Computed values

- Gd,F-codoped t-ZrO2 (P42/nmc) with 6.25% Gd on the cation sublattice and 3.12% F on the anion sublattice, stress-free, one quasi-random Zr30Gd2O62F2 cell: r2SCAN+rVV10 density (ρ) 6.215 g cm⁻³, effective infrared-active mode frequency 213 cm^-1
- glassy Ga2O3, Ga atom (with a share of the trapped electrons; neighbours O at 1.90, 1.96 and 1.99 Å; nearest metal Ga at 2.49 Å; 1.62 Å from the defect) at an O vacancy (charge 0; the missing O was bonded to 3 Ga; nearest metals Ga at 1.6 Å, Ga at 1.6 Å, Ga at 3.0 Å, Ga at 3.1 Å and Ga at 3.8 Å): DFT (r2SCAN) (remark: a learned potential made the glass) s-electron gain inside the atomic sphere vs. the same atom with no defect 0.13
- monoclinic ZrO2 of space group P21/c doped with Al (6.25% of cation sites) and Sc (6.25% of cation sites), compensated by vacancies on 3.12% of O sites, stress-free, one quasi-random Zr28Al2Sc2O62 cell: r2SCAN+rVV10 (remark: not checked against measurements) calculated bandgap (counting any defect levels) 3.97 eV
- rutile MgF2 in P42/mnm, Cl on F's site: DFT (r2SCAN) QTAIM charge of the Cl atom with the defect in the +2 charge state 0.41 e, QTAIM charge of the Cl atom with the defect in the +1 charge state -0.18 e, QTAIM charge of the Cl atom with the defect in the 0 charge state -0.83 e
- gas-phase dissociative electron attachment e⁻ + SnCl(NMe2) → Sn(NMe2) + Cl⁻: ωB97M-V//ωB97X-D3(BJ) (remark: not checked against measurements) thermodynamic energy threshold E_thr at 0 K 0.55 eV
- low-density non-crystalline InGaZnO4 (mass density 5.24 g/cm³), O atom (bonded to 2 In and 1 Ga; 2.75 Å from the defect) at interstitial H (charge +1; as a hydroxyl; nearest metals Ga at 2.5 Å, Ga at 2.6 Å, Zn at 2.6 Å, In at 2.7 Å and Ga at 2.9 Å): LAK on r2SCAN geometries (remark: such values missed their lab check; a learned potential made the glass) C_Q(¹⁷O) 5.85 MHz
- t-phase Hf0.5Zr0.5O2 (P42/nmc) with 6.25% Ga (cation-site basis) and 1.56% compensating O vacancies (O-site basis), clamped to the polar phase's (001) plane at 0% biaxial strain, in its own lowest orientation, one quasi-random Hf15Zr15Ga2O63 cell: r2SCAN+rVV10 (remark: this method missed its lab check; the tetragonal cell is distorted, and is tetragonal only on average) energy above the polar Pca2_1 film 16.3 meV per formula unit
- titanium disilicide in #70, tin diffusion via vacancies, on Si's site, paired with a vacancy of Si, axes a < b < c: DFT (r2SCAN) (remark: not checked against measurements; activation energies built on it missed their lab check) migration energy in the (001) plane 0.83 eV, upper limit on the migration energy for diffusion in all three dimensions 0.98 eV, E_saddle,max (solute hops) − E_min (solute–vacancy pair) 0.75 eV
- α-Al2O3 in R-3c, Si on O's site: r2SCAN with HSE06 band edges (remark: an unsure finite-size correction; the host's gap may be too narrow) ε(6+/4+) − E_v 1.61 eV, E_c − ε(6+/4+) 6.50 eV, ε(4+/3+) − E_v 4.37 eV, E_c − ε(4+/3+) 3.74 eV, ε(3+/+) − E_v 4.82 eV, E_c − ε(3+/+) 3.29 eV
- amorphous MoO3 with 4.1 OH per nm² (a model of molybdenum's native oxide), reaction O-H* + HfCl4 → O-HfCl3* + HCl at a full inhibitor layer of (dimethylamino)trimethylsilane (bound by SiMe3(NMe2) + H* → SiC3H9* + C2H7N; 2.7 per nm²), 1.46 nm² cell: ωB97M-V//r2SCAN+rVV10 (remark: not checked against measurements; a surface atom is drawn up, over an unknown barrier; one patch of a glass that a learned potential made) reaction energy from the separated reactants to the separated products 0.05 eV
- polar orthorhombic (Pca21) Hf0.5Zr0.5O2 with Sc on 6.25% of the cation sites and compensating vacancies on 1.56% of the O sites, (001) film at -1% biaxial strain, one quasi-random Hf15Zr15Sc2O63 cell, lowest unconstrained path found for polarization reversal in 32 formula units: DFT (r2SCAN) (remark: not checked against measurements; the path passes a structure below both polar states) barrier height for polarization switching 30.7 meV per formula unit
- amorphous Si3N4 film surface with NH2 and NH site densities of 4.3 and 4.3 nm⁻², respectively, reaction [C4H10O3Si]H* + HfCl4 → [C4H10O3Si]HfCl3* + HCl at a full inhibitor layer of butyltrihydroxysilane (bound by Si(nBu)(OH)3 + NH2* → SiC4H11O3* + NH3; 3.4 per nm²), 1.16 nm² cell, gas at 10 Pa: transition-state theory on HSE06-D3(BJ)//r2SCAN+rVV10 (remark: not checked against measurements; from a constrained structure, not a true saddle; its edge-sharing tetrahedra may be unusually reactive; one patch of a glass that a learned potential made; the slab has a lower form; the top may be a constrained point on the way into the layer; with estimated vibrations) log10 of the net rate per site in s⁻¹ at 150 °C, ignoring competing reactions 4.1, log10 of the net rate per site in s⁻¹ at 250 °C, ignoring competing reactions 3.5, log10 of the net rate per site in s⁻¹ at 350 °C, ignoring competing reactions 2.8
- polar orthorhombic (Pca21) ZrO2 with Ga on 6.25% of the cation sites and compensating vacancies on 1.56% of the O sites, (001) film at +1% biaxial strain, one quasi-random Zr30Ga2O63 cell: DFT-PBEsol (remark: not checked against measurements) calculated bandgap (counting any defect levels) 3.54 eV
- interstitial hydrogen close to the interface between pseudomorphic Al0.25Ga0.75As and GaAs(001), 5.6 Å into the Al0.25Ga0.75As from interface 1, bonded to 1 As + 1 Ga at charge +1, bonded to 1 Al at charge -1: HISS (remark: one site in one model; shallow levels aren't counted) lowest-energy charge state with the Fermi level at the GaAs valence band edge 1 e, stable defect charge state at E_F = E_C of GaAs -1 e
- amorphous indium gallium zinc oxide with an atomic ratio of In:Ga:Zn = 3:1:1, O atom (of those within 4 Å) whose 1s level changes most at an O vacancy (charge 0): r2SCAN with a full core hole (remark: such values missed their lab check; a learned potential made the glass; some sites may ionize in a larger cell; some sites include a lasting rearrangement of the glass) centre of gravity of the oxygen K-edge absorption spectrum over 528–548 eV, with 1 eV broadening and calibration to the measured peak of ZnO, averaged across 16 sites 538.42 eV, centre of gravity of the oxygen K-edge X-ray absorption from 528 to 548 eV, with 1 eV broadening and the energy scale set by the measured ZnO peak, smallest of 16 site values 538.00 eV, O K-edge absorption centroid (528–548 eV, 1 eV broadening, calibrated to the measured ZnO peak, maximum over 16 sites) 538.71 eV, 1σ spread of the O K-edge absorption centroid over 16 sites 0.22 eV, intensity-weighted mean energy of O K-edge absorption in the 528–548 eV range, averaged over the 3 sites where the absorber bonds to 3 In, with spectra broadened by 1 eV and calibrated to the measured peak of ZnO 538.45 eV, O K-edge XANES centroid over 528–548 eV, mean of the 3 sites coordinated to 3 In and 1 Ga, with 1 eV broadening and energies calibrated to the measured ZnO peak 538.16 eV
- adsorbate-free monoclinic HfO2(-111) surface, ordered monolayer of the phosphonic acid C18H39O3P (R-PO(OH)2 → RPO3H* + H*, R = octadecyl, H* on a surface anion), 4.58 molecules per nm², 2 per cell: rev-vdW-DF2 (remark: this kind of calculation missed its lab check; a proton has passed between the heads, so the equation gives their average form) adlayer thickness from the outermost atom of the uncoated surface to that of the adsorbates, disregarding hydrogen 20.5 Å
- reaction Ir(hfac)(CO)2* → Ir(CF3C(O)CC(CF3)O)(CO)2* + H* on Ir(211), hfac: hexafluoroacetylacetonate: rev-vdW-DF2 length of the breaking C-H bond in the transition state 1.55 Å, absolute value of the transition-state imaginary frequency, frozen slab 929 cm^-1, q_Bader(ads) at the TS -0.63 e, ΔZPE‡ (forward) -0.15 eV
- *SiI2N(CH3)2 → *N(CH3)2 + *SiI2 on the Si-terminated (112) facet of tetragonal-phase WSi2: harmonic transition-state theory on r2SCAN+rVV10//rev-vdW-DF2 (remark: the same calculation in rev-vdW-DF2 missed its lab check on barriers; a pose with a barely broken bond is lower) common logarithm of the rate constant of the back reaction in s⁻¹ per site, at 300 °C and unit coverages 9.2
- 2×1-reconstructed Ge(001), otherwise Cl-terminated, reaction SiH2(g) → SiH2* (addition to dangling bonds; the Si atom bridges the two sites) at the two atoms of one dimer (bare Ge and bare Ge), 2.56 nm² cell: rev-vdW-DF2//r2SCAN+rVV10 (remark: not checked against measurements; a structure isn't fully relaxed) energy change on going from the separated reactants to the product -2.79 eV
- single Ru adatom on Cu(111) with Zr in a quarter of its top layer: transition-state theory on RPBE with r2SCAN+rVV10's prefactor (remark: not checked against measurements; the adatom is metastable, as it's lower once it enters or rearranges the surface; the added element's arrangement is assumed) rate constant k_hop(25 °C) per path, easiest direction 9.1e+07 s⁻¹, rate constant k_hop(100 °C) per path, easiest direction 6.8e+08 s⁻¹, rate constant k_hop(250 °C) per path, easiest direction 6.8e+09 s⁻¹, rate constant k_hop(400 °C) per path, easiest direction 2.4e+10 s⁻¹
- 5-layer stack of InSe in AbbA BccB AbbA BccB AbbA stacking, sites lettered from the bottom, anions in capitals: DFT (LDA) (remark: not checked against measurements) distance between neighboring atomic planes at the interface of layers 1 and 2 from the bottom 2.869 Å, distance between neighboring atomic planes at the interface of layers 2 and 3 from the bottom 2.872 Å, distance between neighboring atomic planes at the interface of layers 3 and 4 from the bottom 2.872 Å, distance between neighboring atomic planes at the interface of layers 4 and 5 from the bottom 2.869 Å
- reactant complex (RC) for the abstraction NbF5(g) + SiH3(g) → NbF4(g) + SiH3F(g), doublet: ωB97X-D3(BJ) ΔS with respect to the free reactants at 298 K and 1 bar -127.7 J/(mol K), d(Nb–Si) of the additional bond between the reactants 3.04 Å, Mayer bond order (MBO) of the additional Nb–Si bond linking the reactants 0.37, net Hirshfeld charge on the first reactant moiety -0.17 e, excess of spin-up over spin-down electrons on the first reactant's atoms 0.30
- F_O defect in a-In-Ga-O (In/Ga = 1/5), at an O site originally bonded to Ga at 1.87 Å, Ga at 1.94 Å, In at 2.16 Å: DD-PBE0 (remark: a learned potential made the glass; not checked against measurements; one site in one model) energy of reaction of ½F2 with the oxygen vacancy of charge 0 to give a filled site of charge +1 (Fermi level at the bottom of the conduction band, negative if energetically favourable) -3.58 eV, energy of reaction of ½F2 with the oxygen vacancy of charge +2 to give a filled site of charge +1 (Fermi level at the bottom of the conduction band, negative if energetically favourable) -5.45 eV
- bare Si(100), with buckled dimers (p(2×2)) versus methylated amorphous SiO2 (a model of SiOCH), with 2.8 Si-CH3 and 1.4 OH per nm², initial uptake of (tert-butyl)phosphine with no inhibitor, precursor at 10 Pa: transition-state theory on HSE06-D3(BJ)//r2SCAN+rVV10 (no better than guessing on published processes) (remark: r2SCAN+rVV10 missed its lab check on sticking probabilities; first steps on ideal surfaces, not a film's selectivity; one patch of a glass that a learned potential made; the limits are for a further step that takes 1 s or no time; the slab may have a lower form; this approach missed its lab check on selectivity; uptake on SiOCH may be too low; uptake on bare Si may be too low) lower bound on log10 of the uptake rate on bare silicon relative to SiOCH at 500 °C 17.9, lower bound on log10 of the uptake rate on bare silicon relative to SiOCH at 600 °C 14.9, upper limit of log10 selectivity (ratio of uptake rates) for bare Si over SiOCH at 500 °C 20.1, upper limit of log10 selectivity (ratio of uptake rates) for bare Si over SiOCH at 600 °C 18.4
- bond-breaking step that turns adsorbed TiF2 into adsorbed TiF plus fluorine adatom on N/Ti-terminated TiN(100): rev-vdW-DF2 (remark: this method puts whole depositions too far uphill) reaction energy with each species adsorbed separately 1.51 eV
- gaseous BClI2, name: chlorodiiodoborane: ωB97X-D3(BJ) Hirshfeld partial charge on boron 0.06 e, Hirshfeld partial charge on chlorine -0.04 e, charge on each iodine atom by Hirshfeld partitioning -0.01 e
- bare RuAl(110), surface Ru atom (bonded to H, 6 Al and 4 Ru; level with the adsorbate-free surface's top heavy atom) beside reacted HCOOH (split into CHO2 (on Al and Ru) and H (on Ru)), coverage 1.00 per nm²: RPBE ΔSCF on r2SCAN+rVV10 geometries (remark: its lab check passed, but had no case like this; its calibration, in a metal, may not carry over; other products may be lower) Ru 3d5/2 core-level binding energy relative to E_F (calibrated against one experimental peak) 278.63 eV
- gaseous RuBr2(CO)3, name: dibromotricarbonylruthenium: ωB97M-V without VV10//ωB97X-D3(BJ) permanent dipole moment (PDM) 4.94 D
- the reaction NH2* → NH* + H* on Ru(0001) precovered with 9.8 NH per nm², 1.02 nm² cell: harmonic transition-state theory on optB88-vdW//rev-vdW-DF2 (remark: the same calculation in rev-vdW-DF2 missed its lab check on clean surfaces' barriers; the barrier may be too high, as the path starts above the reactants' lowest state) common logarithm of the rate constant of the back reaction in s⁻¹ per site, at 300 °C and unit coverages 4.2
- Ni/Mo(110) (single adatom): DFT-PBEsol (remark: the same calculation in r2SCAN+rVV10 missed its lab check on metal adatoms) adatom adsorption energy E_ads (gas-phase atom as zero, negative if bound) -5.210 eV
- Si2N2O in Cmc21, Ni on Si's site, in its lowest form at each charge: DD-r2SCAN (remark: the spin is unsure; the supercell may bias an open shell's anisotropy; not checked against measurements) lowest eigenvalue of the elastic dipole tensor in charge state 0 (positive for lattice expansion) 4.1 eV, P_2 (q = 0), elastic dipole tensor eigenvalue with P_1 ≤ P_2 ≤ P_3 (positive for expansion) 7.2 eV, maximum eigenvalue of the elastic dipole tensor P_ij for q = 0 (positive = expansive) 9.3 eV
- NbRhP in #62, r2SCAN structure, axes b < a < c: DFT-PBEsol areal ballistic conductance for transport normal to the (111) plane 0.487 ×10¹⁵ S/m²